PdAuIn₄ in P4/mmm; r2SCAN; optical dielectric constant (real part, 633 nm): -6.2; imaginary relative permittivity (2nk) at 633 nm: 16
Sc₅GaGe₂ in I4/mcm; r2SCAN; optical dielectric constant (real part, 633 nm): -0.30; imaginary relative permittivity (2nk) at 633 nm: 13
La₂Cu₄ZnAl₃ in P4̄m2; r2SCAN; optical dielectric constant (real part, 633 nm): -6.4; imaginary relative permittivity (2nk) at 633 nm: 11
Ca₅Ga₂Sn₅ in C2/m; r2SCAN; optical dielectric constant (real part, 633 nm): -0.49; imaginary relative permittivity (2nk) at 633 nm: 19
Ba₂Mg₄SnGe₃ in P4̄m2; r2SCAN; optical dielectric constant (real part, 633 nm): 12; imaginary relative permittivity (2nk) at 633 nm: 12
AgIn₅Te₈ in F4̄3m; r2SCAN+rVV10; optical dielectric constant (real part, 633 nm): 13; imaginary relative permittivity (2nk) at 633 nm: 5.4
YRhGa₃ in Pm3̄m; r2SCAN; optical dielectric constant (real part, 633 nm): 7.5; imaginary relative permittivity (2nk) at 633 nm: 20
Fe₂RuGa in F4̄3m; r2SCAN; optical dielectric constant (real part, 633 nm): 7.2; imaginary relative permittivity (2nk) at 633 nm: 34
CaZn6Al in P4/mmm; r2SCAN; optical dielectric constant (real part, 633 nm): -17; imaginary relative permittivity (2nk) at 633 nm: 17
ScVB₄ in P6/mmm; r2SCAN; optical dielectric constant (real part, 633 nm): -0.42; imaginary relative permittivity (2nk) at 633 nm: 25
ScCo₂Ga in P4/mmm; r2SCAN; optical dielectric constant (real part, 633 nm): 7.3; imaginary relative permittivity (2nk) at 633 nm: 28
CoZnIn in Pmmm; r2SCAN; optical dielectric constant (real part, 633 nm): -2.1; imaginary relative permittivity (2nk) at 633 nm: 20